Sr2HfPt4Ge3 in C222, Au substituting for Pt (site 1 of 3), 1 in 12 by r2SCAN -> substitutional energy 0.81 eV
cubic perovskite BaMoO3 in Pm-3m, cubic, Se_Mo center, 1/8 substitution by r²SCAN+D3(BJ) (remark: doubtful: the cell's symmetry or starting geometry may have kept it from a lower structure) -> substitutional energy 6.20 eV
Cu3AsS4 in I-42m, Bi substituting for S, 1 in 16 by MACE-MPA-0 (machine-learned potential) -> substitutional energy 0.89 eV
LaCo4B in P6/mmm, hexagonal, Ba_La center (20-fold site), 1/6 substitution by r2SCAN -> substitutional energy 1.52 eV
ordered Hf0.75Zr0.25S0.75Se1.25 in P1, triclinic, Br_Se center (site 1 of 5), 1/10 substitution by r2SCAN (remark: doubtful: it includes the strain energy of another functional's geometry) -> substitutional energy -0.01 eV
Pd7InSb2As2 in C2/m, monoclinic, Ga_As center, 1/8 substitution by HSE06 (remark: doubtful: it includes the strain energy of another functional's geometry) -> substitutional energy 0.48 eV
ordered W0.25Mo0.75Se1.25Te0.75 in Pm, monoclinic, Bi_Te center (site 2 of 3), 1/6 substitution by rVV10 -> substitutional energy 1.27 eV
TaRu3Al2 in P4/mmm, tetragonal, Hf_Ta center, 1/4 substitution by PBEsol -> substitutional energy -0.17 eV
TiCu6GeSe8 in I-4m2, tetragonal, Te_Se center (next to 3 Cu and 1 Ti), 1/16 substitution by PBEsol -> substitutional energy 0.45 eV
Ga2GeO5 in Pnnm, Cd substituting for Ga (6-fold site), 1 in 8 by LDA (remark: doubtful: it includes the strain energy of another functional's geometry) -> substitutional energy 4.00 eV
BaLaTe2 in P4/mmm, S substituting for Te (next to 4 Ba and 2 La), 1 in 16 by HSE06 -> substitutional energy -0.52 eV
chalcopyrite ZnSnP2 in I-42d, As substituting for Zn, 1 in 8 by PBEsol -> substitutional energy 2.71 eV
Rb2NaAs in P63/mmc, Te substituting for As, 1 in 8 by optB88-vdW (remark: doubtful: it includes the strain energy of another functional's geometry) -> substitutional energy -1.15 eV
InAsS4 in I-4, Ru substituting for As, 1 in 5 by WC (remark: doubtful: it includes the strain energy of another functional's geometry) -> substitutional energy 0.31 eV
ordered Hf1.5Ti1.5CN2 in P3m1, trigonal, Nb_Hf center (site 2 of 3), 1/12 substitution by PBEsol -> substitutional energy 1.25 eV
Sb2S2Te in R3m, rhombohedral, Ge_Sb center (next to 3 S and 3 Te), 1/14 substitution by LDA (remark: doubtful: it includes the strain energy of another functional's geometry) -> substitutional energy 1.10 eV
RuIrCo in I4mm, tetragonal, Pd_Ru center, 1/9 substitution by PET-OMat-S (machine-learned potential) -> substitutional energy 0.21 eV
PtTe in R-3m, rhombohedral, P_Te center, 1/26 substitution by PET-OMat-S (machine-learned potential) (remark: doubtful: it includes the strain energy of another functional's geometry) -> substitutional energy 0.19 eV
ordered In0.375Ga0.25Al0.375P in Cm, monoclinic, Cd_In center (site 2 of 3), 1/6 substitution by vdW-DF2 (remark: doubtful: it includes the strain energy of another functional's geometry) -> substitutional energy 0.70 eV
chalcopyrite MgSiAs2 in I-42d, tetragonal, Ag_Si center, 1/16 substitution by r2SCAN -> substitutional energy 2.93 eV
Sc2WRh9 in P4/mmm, tetragonal, Ta_Sc center, 1/8 substitution by PBEsol -> substitutional energy -0.28 eV
HgZn6Te7 in P1, As substituting for Te (site 1 of 7), 1 in 14 by r²SCAN+SOC (remark: doubtful: it includes the strain energy of another functional's geometry) -> substitutional energy 0.89 eV
Mg2FeTaO6 in R3, rhombohedral, Ru_Fe center, 1/4 substitution by PBEsol (remark: not the ground state) -> substitutional energy 1.58 eV
Hf3Ti3Al2 in Pmmm, Ge substituting for Al, 1 in 8 by PBEsol -> substitutional energy -0.44 eV